Compound	Functional	Remark	Thermochemical threshold Eth(0 K) [eV]
reaction MnBr(CO)₄(g) + e⁻ → Mn(CO)₄⁺(g) + Br⁻(g) + e⁻	r2SCAN-D4//ωB97X-D3(BJ)	not checked against measurements; a ground state's spin is unsure	7.93